DFT results

At the r2SCAN+rVV10 level, the reaction O-Cu(hfac)* + H2O → O-Cu(OH)* + Hhfac (co-reactant's ligand exchange; following O-H* + Cu(hfac)2 → O-Cu(hfac)* + Hhfac; the grafted Cu is bonded to one O of the surface) on α-cristobalite SiO2(101) with single silanols (one OH per surface Si) at 4.9 per nm² (surface cell area 1.63 nm²) (remark: this method missed its lab check on barriers; a higher saddle may lie on the way) shows a forward reaction barrier from the adsorbed state of 1.44 eV, an E_TS relative to separated reactants of 0.38 eV, a backward barrier from the adsorbed products of 0.05 eV and an energetic span δE, max(E_j − E_i) with state j after state i, desorption included of 2.00 eV.